Simulation summary

Compound; Space group; Method; Remark; ΔE_f [eV atom⁻¹]
Ba2SnO4; Pbam; HSE06; doubtful: it includes the strain energy of another functional's geometry; -2.26
YSi2Ge2; P-3m1; HSE06; doubtful: it includes the strain energy of another functional's geometry; -0.12
HfAuIn; F-43m; RPA@r2SCAN; -; -0.41
OsTeSe; Pmn21; PET-OMat-S (machine-learned potential); -; -0.11